Relaxed structures from a DFT study of these cases:
- B on Si's site with added H near the interface of nitrided SiO2 on 4H-SiC(11-20)
- B on Si's site near the interface of nitrided SiO2 on 4H-SiC(11-20)

They can include metastable forms and reference structures, such as a clean host or a free molecule. Learned potentials proposed many of the starting structures, and made any amorphous part.

A periodic cell (BC68H5N12O60Si106, charge -2), relaxed in HSE06:
252
Lattice="10.6618 0 0 0 10.0772 0 0.2082 1.0451 27.3764" pbc="T T T"
Si 2.633 0.17 0.618
C 2.72 2.132 0.58
Si 8.013 0.408 0.739
Si 0.947 2.883 0.658
Si 9.953 5.388 0.691
Si 6.202 7.816 0.733
C 6.302 9.691 0.717
Si 6.256 2.854 0.804
Si 4.588 5.285 0.802
Si 0.942 7.843 0.787
N 7.841 2.154 0.927
N 0.875 4.644 0.87
N 6.208 4.604 0.916
N 4.63 7.036 0.925
N 10.017 7.136 0.914
N 1.006 9.605 0.867
C 0.034 2.127 2.143
C 8.932 4.669 2.129
C 3.617 9.658 2.139
Si 0.074 0.238 2.186
Si 5.374 0.263 2.216
Si 3.576 2.744 2.218
Si 8.905 2.778 2.191
C 3.578 4.641 2.235
Si 1.815 5.272 2.221
Si 7.161 5.284 2.216
C 1.877 7.153 2.231
C 7.208 7.171 2.167
Si 3.649 7.751 2.225
Si 8.983 7.798 2.196
C 8.961 9.701 2.163
C 5.339 2.145 2.258
Si 2.715 0.217 3.724
Si 8.066 0.248 3.744
C 2.685 2.117 3.733
Si 0.911 2.751 3.735
Si 9.818 5.283 3.737
Si 6.298 7.798 3.749
C 0.935 9.686 3.747
C 6.283 9.69 3.735
C 8.057 2.151 3.756
Si 6.265 2.766 3.776
C 0.93 4.644 3.756
C 6.281 4.66 3.767
Si 4.491 5.274 3.777
C 4.517 7.175 3.775
C 9.83 7.184 3.756
Si 0.956 7.793 3.767
Si 0.054 0.238 5.294
Si 5.389 0.238 5.284
C 0.041 2.132 5.276
C 5.373 2.133 5.289
Si 3.592 2.749 5.286
Si 8.931 2.761 5.299
C 3.598 4.64 5.293
C 8.934 4.651 5.273
Si 1.822 5.272 5.297
Si 7.159 5.283 5.304
C 1.839 7.17 5.29
C 7.173 7.177 5.282
Si 3.618 7.796 5.304
Si 8.946 7.799 5.297
C 3.609 9.685 5.266
C 8.94 9.688 5.277
C 2.707 2.131 6.816
C 8.038 2.136 6.823
Si 0.932 2.755 6.825
Si 6.261 2.76 6.831
C 0.934 4.644 6.821
C 6.268 4.649 6.825
Si 4.49 5.276 6.836
Si 9.824 5.279 6.826
C 4.5 7.172 6.828
C 9.832 7.173 6.819
Si 0.946 7.795 6.83
Si 6.276 7.797 6.831
C 0.941 9.684 6.824
C 6.271 9.686 6.81
Si 2.716 10.315 6.824
Si 8.047 10.318 6.826
C 5.369 2.136 8.344
C 10.703 2.13 8.349
C 8.931 4.644 8.349
C 1.833 7.171 8.347
C 7.167 7.173 8.35
C 8.938 9.684 8.348
Si 3.595 2.757 8.37
Si 8.927 2.756 8.371
C 3.597 4.646 8.354
Si 1.823 5.277 8.366
Si 7.156 5.282 8.371
Si 3.61 7.796 8.376
Si 8.94 7.794 8.365
C 3.603 9.687 8.351
Si 5.38 10.318 8.357
Si 10.713 10.313 8.377
C 2.7 2.131 9.898
C 8.031 2.131 9.891
Si 0.922 2.751 9.903
Si 6.255 2.761 9.891
C 0.928 4.641 9.885
C 6.265 4.651 9.889
Si 4.493 5.283 9.898
Si 9.812 5.274 9.903
C 4.507 7.176 9.889
C 9.828 7.167 9.883
Si 0.95 7.79 9.897
Si 6.284 7.796 9.916
C 0.941 9.681 9.912
C 6.271 9.685 9.863
Si 2.719 10.31 9.914
Si 8.044 10.312 9.898
C 5.372 2.128 11.396
C 10.686 2.125 11.42
Si 3.588 2.759 11.45
C 8.904 4.64 11.426
C 3.613 4.654 11.417
Si 1.832 5.267 11.424
Si 7.128 5.321 11.449
C 1.865 7.172 11.393
Si 8.921 7.792 11.43
C 3.607 9.689 11.438
C 8.934 9.687 11.418
Si 5.407 10.286 11.429
Si 8.899 2.743 11.455
C 7.124 7.214 11.464
Si 3.669 7.789 11.473
Si 10.704 10.302 11.473
Si 9.829 5.288 12.938
C 9.895 7.17 12.927
B 6.329 7.777 12.911
C 6.289 9.575 12.919
C 2.646 2.136 13.008
C 7.994 2.107 13.006
Si 0.874 2.716 12.993
Si 6.234 2.767 12.951
C 0.917 4.62 12.952
C 6.25 4.643 12.986
Si 4.498 5.324 12.979
C 4.68 7.203 12.982
Si 1.004 7.783 12.952
Si 2.708 10.325 12.996
Si 8.023 10.262 12.985
C 0.945 9.674 13.059
N 7.264 7.169 14.085
N 5.198 2.125 14.186
N 2.062 7.096 14.165
N 10.546 1.998 14.29
N 3.483 4.621 14.267
N 8.992 9.571 14.303
Si 5.364 10.418 14.322
Si 3.64 2.869 14.425
Si 1.885 5.382 14.378
Si 7.193 5.452 14.404
Si 8.852 7.812 14.361
Si 8.958 2.768 14.499
C 8.96 4.674 14.502
Si 3.665 7.8 14.451
C 3.66 9.673 14.453
Si 10.567 10.319 14.538
H 3.169 10.013 15.371
O 6.352 10.258 15.563
O 0.882 5.2 15.675
O 9.541 7.105 15.69
H 8.388 2.276 15.768
O 6.444 5.041 15.775
O 3.127 2.508 15.943
Si 9.936 5.514 15.858
O 4.106 7.307 15.916
O 0.406 9.9 16.061
H 6.187 8.135 16.459
O 4.181 4.628 17.073
Si 6.352 9.893 17.119
Si 5.745 5.058 17.223
Si 4.912 7.736 17.304
Si 3.379 3.277 17.364
O 9.539 5.062 17.368
O 7.785 9.316 17.604
Si 0.548 9.938 17.692
O 6.532 1.328 17.762
O 4.965 9.356 17.775
O 5.837 6.481 17.916
O 0.445 1.409 18.125
O 1.955 3.536 18.069
O 6.453 3.927 18.136
O 1.953 9.371 18.219
O 4.276 2.433 18.422
O 3.624 7.385 18.39
Si 5.892 2.493 18.607
O 10.089 9.149 18.572
Si 9.882 4.996 18.935
Si 0.978 2.644 18.983
Si 8.535 9.291 19.001
Si 2.843 8.463 19.237
O 0.46 5.982 19.28
O 10.333 3.509 19.382
O 7.927 8.033 19.823
O 8.65 5.478 19.887
O 8.297 10.575 19.979
O 3.861 9.369 20.118
O 6.323 2.335 20.161
O 1.814 2.182 20.294
O 1.873 7.814 20.403
Si 0.722 6.748 20.677
Si 8.486 6.854 20.74
Si 7.201 1.221 20.921
O 9.966 7.365 21.194
Si 4.55 9.816 21.471
O 6.133 10.184 21.454
Si 2.362 1.853 21.752
O 3.756 1.077 21.902
O 1.062 5.692 21.883
O 7.537 6.62 22.031
O 8.035 1.988 22.102
O 1.185 0.995 22.488
O 2.647 3.188 22.638
O 4.324 8.629 22.559
O 9.682 4.13 22.656
Si 8.323 3.285 23.02
O 7.007 4.237 22.957
Si 0.193 5.17 23.14
Si 6.873 5.821 23.275
O 5.338 6.34 23.541
Si 4.957 7.91 23.838
O 10.203 6.381 23.97
O 6.41 8.545 24.087
Si 1.035 10.863 24.076
Si 2.314 3.41 24.196
O 1.197 4.555 24.245
O 1.912 9.605 24.544
O 10.151 10.735 24.463
O 8.581 2.785 24.552
O 7.713 6.005 24.664
O 1.657 2.076 24.831
O 7.577 10.524 25.044
O 3.59 3.766 25.11
Si 9.122 6.667 25.111
O 4.016 8.237 25.138
O 8.906 8.267 25.073
Si 8.901 1.348 25.198
Si 7.45 8.937 25.221
Si 2.858 9.181 25.777
Si 4.037 4 26.638
O 9.559 6.134 26.579
O 6.925 8.408 26.648
O 3.394 10.495 26.632
O 9.164 1.352 26.788
O 5.587 3.48 26.849
H 0.42 3.624 26.795
O 1.896 8.379 26.806
O 4.112 5.624 26.87
H 5.97 11.078 27.203

A periodic cell (BC68H5N12O60Si106, charge -2), relaxed in HSE06:
252
Lattice="10.6618 0 0 0 10.0772 0 0.2082 1.0451 27.3764" pbc="T T T"
Si 2.626 0.171 0.622
C 2.714 2.134 0.579
Si 8.003 0.41 0.749
Si 0.94 2.887 0.663
Si 9.943 5.391 0.706
Si 6.193 7.82 0.737
C 6.293 9.695 0.715
Si 6.254 2.858 0.811
Si 4.583 5.288 0.805
Si 0.93 7.845 0.794
N 7.84 2.157 0.925
N 0.867 4.648 0.867
N 6.204 4.609 0.915
N 4.62 7.041 0.916
N 10.005 7.14 0.913
N 0.997 9.608 0.862
C 0.03 2.132 2.143
C 8.924 4.672 2.134
C 3.611 9.662 2.134
Si 0.068 0.241 2.19
Si 5.368 0.267 2.219
Si 3.572 2.749 2.223
Si 8.9 2.781 2.198
C 3.572 4.646 2.232
Si 1.808 5.277 2.225
Si 7.155 5.288 2.222
C 1.87 7.157 2.229
C 7.2 7.175 2.163
Si 3.642 7.755 2.225
Si 8.974 7.802 2.202
C 8.955 9.705 2.163
C 5.335 2.15 2.259
Si 2.709 0.223 3.726
C 2.68 2.122 3.732
Si 0.906 2.757 3.74
Si 9.812 5.289 3.746
C 0.929 9.692 3.745
C 6.277 9.697 3.731
Si 8.059 0.253 3.751
C 8.053 2.157 3.759
Si 6.261 2.773 3.783
C 0.924 4.65 3.756
C 6.276 4.667 3.77
Si 4.486 5.28 3.781
C 4.51 7.18 3.769
C 9.822 7.19 3.759
Si 0.949 7.799 3.771
Si 6.291 7.804 3.754
Si 0.049 0.245 5.297
Si 5.385 0.243 5.284
C 5.37 2.141 5.291
C 10.698 2.139 5.277
Si 3.59 2.756 5.288
Si 8.927 2.768 5.307
C 3.594 4.646 5.292
C 8.928 4.658 5.279
Si 1.818 5.28 5.301
Si 7.155 5.295 5.313
C 1.833 7.177 5.288
C 7.165 7.186 5.281
Si 3.613 7.803 5.301
Si 8.937 7.806 5.306
C 3.605 9.692 5.26
C 8.935 9.696 5.28
C 2.703 2.135 6.812
C 8.037 2.145 6.83
Si 0.93 2.763 6.827
Si 6.26 2.775 6.838
C 0.93 4.651 6.821
C 6.267 4.662 6.833
Si 4.489 5.287 6.838
Si 9.819 5.291 6.834
C 4.493 7.181 6.817
C 9.822 7.183 6.826
Si 0.933 7.803 6.833
Si 6.273 7.805 6.847
C 0.938 9.692 6.82
C 6.266 9.695 6.801
Si 2.712 10.32 6.821
Si 8.04 10.325 6.835
C 5.369 2.152 8.346
C 3.596 4.645 8.348
C 1.821 7.179 8.342
C 3.602 9.697 8.346
Si 5.385 10.335 8.347
C 10.704 2.138 8.352
Si 3.596 2.766 8.363
Si 8.928 2.769 8.379
C 8.931 4.656 8.359
Si 1.826 5.287 8.364
Si 7.154 5.315 8.385
C 7.147 7.195 8.367
Si 3.602 7.8 8.363
Si 8.913 7.801 8.379
C 8.941 9.693 8.352
Si 10.709 10.318 8.374
C 4.483 7.155 9.844
C 6.292 9.729 9.827
C 2.705 2.148 9.894
C 8.043 2.144 9.905
Si 0.932 2.763 9.9
Si 6.259 2.772 9.902
C 0.937 4.65 9.888
C 6.277 4.663 9.907
Si 4.499 5.289 9.886
Si 9.819 5.286 9.908
C 9.815 7.176 9.899
Si 0.945 7.795 9.9
C 0.935 9.688 9.904
Si 2.707 10.33 9.903
Si 8.047 10.326 9.896
Si 6.215 7.86 10.012
C 5.38 2.136 11.4
C 10.706 2.127 11.427
Si 3.614 2.769 11.438
C 8.922 4.643 11.443
C 3.636 4.662 11.422
Si 1.859 5.295 11.411
C 1.878 7.188 11.38
Si 3.763 7.855 11.426
C 3.574 9.735 11.424
C 8.943 9.688 11.431
Si 5.399 10.221 11.394
Si 8.917 2.744 11.46
Si 7.145 5.34 11.468
C 7.14 7.218 11.489
Si 8.915 7.795 11.451
Si 10.716 10.3 11.467
B 5.93 8.075 12.299
Si 6.254 2.756 12.945
C 0.952 4.622 12.95
Si 9.865 5.28 12.939
C 9.911 7.162 12.949
Si 1.032 7.773 12.93
C 6.293 9.633 12.906
C 2.675 2.148 13.017
C 8.023 2.096 13.03
Si 0.906 2.72 12.985
C 6.3 4.655 13.03
Si 4.537 5.338 12.966
C 4.642 7.21 12.959
Si 8.042 10.242 12.995
Si 2.707 10.341 12.967
C 0.96 9.666 13.06
N 5.237 2.115 14.223
N 2.071 7.084 14.188
H 6.699 7.554 14.22
N 10.596 1.982 14.297
N 3.54 4.624 14.277
N 9.03 9.547 14.347
Si 5.359 10.416 14.289
Si 3.675 2.872 14.418
Si 1.937 5.359 14.361
Si 3.653 7.816 14.385
C 3.656 9.681 14.435
Si 9.016 2.733 14.504
C 9.055 4.631 14.542
Si 7.292 5.312 14.502
Si 9.027 7.781 14.466
Si 10.607 10.311 14.525
N 7.481 7.026 14.593
H 3.16 10.023 15.349
O 6.317 10.101 15.563
O 1.007 5.093 15.703
O 9.861 7.092 15.729
H 8.453 2.244 15.784
O 6.488 4.766 15.817
Si 10.079 5.47 15.875
O 4.204 7.348 15.868
O 3.162 2.529 15.961
O 0.451 9.913 16.075
O 4.161 4.674 17.135
Si 6.395 10.009 17.128
Si 5.752 5.01 17.203
Si 3.342 3.309 17.369
O 9.617 5.043 17.383
Si 4.666 7.579 17.377
O 5.172 9.092 17.645
O 7.782 9.349 17.578
O 5.861 6.536 17.709
Si 0.545 9.957 17.69
O 6.422 1.396 17.774
O 1.921 3.557 18.078
O 0.427 1.416 18.159
O 6.385 3.995 18.292
O 1.954 9.395 18.263
O 3.47 7.32 18.448
O 4.214 2.474 18.471
O 10.085 9.152 18.564
Si 5.815 2.546 18.694
Si 0.969 2.652 19.009
Si 9.913 5.01 18.955
Si 8.533 9.286 18.988
O 0.474 6.016 19.323
Si 2.77 8.478 19.314
O 10.344 3.528 19.439
O 7.914 8.023 19.787
O 8.655 5.492 19.874
O 8.262 10.576 19.95
O 3.942 9.302 20.065
O 6.272 2.298 20.214
O 1.822 2.18 20.301
O 1.825 7.873 20.493
Si 0.686 6.769 20.734
Si 8.46 6.856 20.738
Si 7.195 1.198 20.947
O 9.925 7.385 21.219
Si 4.561 9.771 21.468
O 6.143 10.142 21.467
O 3.741 1.024 21.848
Si 2.36 1.836 21.761
O 1.045 5.707 21.913
O 7.49 6.614 22.006
O 8.042 1.976 22.099
O 1.181 0.985 22.491
O 4.31 8.584 22.538
O 2.68 3.156 22.65
O 9.679 4.122 22.657
O 7.004 4.229 22.934
Si 8.32 3.278 23.025
Si 0.183 5.156 23.169
Si 6.857 5.81 23.273
O 5.322 6.32 23.539
Si 4.939 7.89 23.845
O 10.195 6.365 23.992
O 6.389 8.534 24.077
Si 1.025 10.852 24.084
Si 2.329 3.392 24.21
O 1.206 4.532 24.241
O 1.902 9.592 24.538
O 10.138 10.739 24.453
O 8.567 2.78 24.551
O 7.705 5.993 24.648
O 1.658 2.062 24.831
O 7.564 10.52 25.01
O 3.6 3.758 25.113
Si 9.105 6.663 25.127
O 3.993 8.229 25.127
O 8.882 8.26 25.053
Si 8.886 1.341 25.202
Si 7.43 8.936 25.216
Si 2.842 9.177 25.787
O 9.536 6.136 26.59
O 6.907 8.415 26.639
O 3.381 10.495 26.623
Si 4.038 4 26.651
O 9.144 1.34 26.784
O 5.589 3.483 26.849
H 0.418 3.628 26.795
O 1.876 8.377 26.804
O 4.111 5.626 26.865
H 5.963 11.084 27.201

A periodic cell (BC68H5N12O60Si106, charge +2), relaxed in HSE06:
252
Lattice="10.6618 0 0 0 10.0772 0 0.2082 1.0451 27.3764" pbc="T T T"
Si 2.629 0.162 0.609
C 2.72 2.121 0.581
Si 0.948 2.871 0.648
Si 8.013 0.394 0.733
Si 9.949 5.378 0.683
Si 6.195 7.806 0.725
C 6.301 9.678 0.722
Si 6.261 2.841 0.796
Si 4.588 5.272 0.793
Si 0.936 7.834 0.78
N 7.843 2.139 0.934
N 0.87 4.631 0.87
N 6.207 4.591 0.92
N 4.63 7.022 0.935
N 10.014 7.124 0.923
N 1.005 9.594 0.876
C 0.037 2.115 2.147
C 8.932 4.655 2.133
C 3.617 9.646 2.143
Si 0.072 0.227 2.18
Si 5.372 0.251 2.209
Si 3.578 2.731 2.208
Si 8.909 2.765 2.182
C 3.578 4.628 2.236
Si 1.815 5.26 2.208
Si 7.164 5.27 2.206
C 1.875 7.14 2.233
C 7.206 7.158 2.175
Si 3.645 7.74 2.216
Si 8.981 7.786 2.189
C 8.961 9.688 2.169
C 5.341 2.132 2.262
Si 2.716 0.204 3.712
Si 8.067 0.235 3.734
C 2.689 2.103 3.739
Si 0.915 2.737 3.723
Si 9.821 5.268 3.722
Si 6.294 7.786 3.738
C 6.285 9.675 3.745
C 8.06 2.135 3.762
Si 6.269 2.752 3.765
C 0.932 4.63 3.758
C 6.282 4.646 3.771
Si 4.493 5.259 3.763
C 4.518 7.16 3.783
C 9.83 7.168 3.763
Si 0.956 7.78 3.755
C 0.937 9.672 3.755
Si 0.058 0.225 5.282
Si 5.389 0.224 5.27
C 0.046 2.117 5.284
C 5.377 2.117 5.297
Si 3.596 2.734 5.272
Si 8.938 2.744 5.285
C 3.603 4.625 5.298
C 8.938 4.634 5.278
Si 1.826 5.257 5.28
Si 7.166 5.262 5.288
C 1.842 7.154 5.297
C 7.178 7.158 5.304
Si 3.616 7.784 5.289
Si 8.951 7.787 5.284
C 3.612 9.671 5.276
C 8.943 9.672 5.287
C 2.713 2.118 6.827
C 8.044 2.117 6.833
Si 0.939 2.74 6.809
Si 6.268 2.741 6.815
C 0.942 4.629 6.827
C 6.273 4.631 6.828
Si 4.496 5.258 6.818
Si 9.833 5.259 6.804
C 4.502 7.156 6.842
C 9.839 7.154 6.824
Si 0.952 7.783 6.815
Si 6.262 7.791 6.809
C 0.945 9.669 6.836
C 6.275 9.668 6.828
Si 2.718 10.304 6.809
Si 8.053 10.303 6.812
Si 7.169 5.237 8.347
Si 1.833 5.259 8.346
Si 8.964 7.782 8.342
Si 5.374 10.31 8.34
C 5.373 2.116 8.352
C 10.714 2.115 8.362
Si 3.6 2.744 8.355
Si 8.939 2.733 8.352
C 3.607 4.633 8.362
C 8.942 4.622 8.354
C 7.194 7.136 8.379
C 1.84 7.155 8.355
Si 3.608 7.788 8.358
C 3.604 9.674 8.367
C 8.944 9.665 8.366
Si 10.723 10.303 8.365
C 2.713 2.127 9.917
C 8.04 2.109 9.903
Si 0.937 2.74 9.888
Si 6.256 2.717 9.875
C 0.948 4.629 9.893
C 6.264 4.605 9.873
Si 9.837 5.239 9.874
Si 4.496 5.26 9.883
C 9.866 7.141 9.867
C 4.505 7.162 9.909
Si 0.992 7.787 9.888
Si 6.231 7.825 9.857
C 0.946 9.672 9.931
C 6.27 9.682 9.891
Si 2.722 10.31 9.904
Si 8.053 10.3 9.881
C 7.329 7.064 11.169
C 5.377 2.108 11.419
C 10.708 2.117 11.435
Si 8.925 2.712 11.437
C 8.941 4.603 11.427
C 3.627 4.662 11.433
Si 7.163 5.185 11.387
Si 1.843 5.26 11.414
C 1.878 7.169 11.419
Si 9.037 7.806 11.395
Si 5.376 10.279 11.43
Si 3.593 2.758 11.453
Si 3.668 7.802 11.469
C 3.595 9.687 11.461
C 8.947 9.673 11.45
Si 10.731 10.31 11.47
Si 9.849 5.258 12.928
C 9.912 7.165 12.921
Si 7.994 10.285 12.931
C 2.666 2.147 13.04
C 7.998 2.095 13.013
Si 0.897 2.729 12.988
Si 6.232 2.747 12.951
C 0.935 4.626 12.961
C 6.255 4.638 12.958
Si 4.495 5.319 12.982
C 4.682 7.225 13.025
Si 1.034 7.786 12.963
C 6.266 9.561 12.971
Si 2.712 10.344 13.008
C 0.94 9.675 13.088
B 6.132 7.932 13.283
N 7.234 7.202 13.983
N 5.228 2.133 14.241
N 2.059 7.107 14.207
N 10.562 2.021 14.303
N 3.497 4.638 14.286
Si 8.882 7.75 14.319
Si 1.885 5.378 14.395
Si 7.189 5.403 14.364
N 8.962 9.587 14.39
Si 5.345 10.451 14.377
Si 8.968 2.771 14.498
Si 3.646 2.885 14.468
C 8.954 4.684 14.497
Si 3.622 7.832 14.479
C 3.648 9.697 14.489
Si 10.679 10.378 14.576
H 8.408 9.84 15.221
H 3.144 10.044 15.4
O 6.39 10.113 15.569
O 6.42 5.102 15.735
O 0.865 5.222 15.676
O 9.478 7.1 15.681
H 8.402 2.262 15.768
Si 9.923 5.506 15.895
O 4.199 7.336 15.9
O 3.158 2.551 15.992
O 0.408 9.924 16.088
O 4.151 4.718 17.079
Si 5.724 5.105 17.19
Si 6.364 10.043 17.178
Si 3.336 3.364 17.414
O 9.509 5.092 17.384
Si 4.611 7.617 17.441
O 5.1 9.15 17.588
O 7.758 9.379 17.577
O 6.369 1.451 17.724
Si 0.53 10.008 17.748
O 5.82 6.6 17.775
O 0.406 1.483 18.104
O 1.895 3.608 18.06
O 6.434 4.02 18.133
O 1.943 9.449 18.27
O 3.385 7.352 18.439
O 4.232 2.575 18.508
O 10.052 9.184 18.546
Si 5.841 2.62 18.685
Si 0.937 2.705 19.011
Si 9.844 5.055 18.978
Si 8.508 9.314 19.019
O 0.406 6.066 19.303
O 10.291 3.564 19.392
Si 2.725 8.514 19.355
O 7.87 8.049 19.777
O 8.582 5.525 19.874
O 8.25 10.627 19.923
O 3.945 9.292 20.054
O 6.347 2.397 20.175
O 1.781 2.209 20.28
O 1.758 7.916 20.494
Si 0.631 6.795 20.742
Si 8.403 6.886 20.761
Si 7.201 1.256 20.953
O 9.872 7.42 21.211
O 6.126 10.206 21.41
Si 4.552 9.804 21.463
Si 2.333 1.86 21.75
O 3.722 1.061 21.78
O 1.003 5.717 21.887
O 7.438 6.642 22.014
O 8.044 1.997 22.111
O 1.172 0.987 22.471
O 4.316 8.628 22.538
O 2.656 3.177 22.63
O 9.673 4.128 22.667
O 6.995 4.244 22.941
Si 8.312 3.299 23.052
Si 10.836 5.167 23.173
Si 6.827 5.82 23.289
O 5.295 6.335 23.547
Si 4.934 7.909 23.842
O 10.183 6.381 23.984
O 6.389 8.546 24.075
Si 1.007 10.862 24.068
Si 2.317 3.404 24.196
O 1.215 4.565 24.238
O 10.119 10.745 24.433
O 1.883 9.605 24.538
O 8.553 2.791 24.574
O 7.69 6.009 24.656
O 1.636 2.077 24.812
O 7.55 10.527 25.047
O 3.596 3.743 25.105
Si 9.096 6.673 25.12
O 3.991 8.242 25.126
O 8.884 8.271 25.071
Si 8.88 1.343 25.2
Si 7.427 8.938 25.216
Si 2.833 9.181 25.768
Si 4.042 3.985 26.63
O 9.532 6.129 26.586
O 6.906 8.395 26.642
O 3.38 10.489 26.628
O 9.164 1.33 26.788
H 0.41 3.606 26.794
O 1.886 8.371 26.805
O 5.589 3.463 26.852
O 4.111 5.609 26.869
H 5.97 11.067 27.206
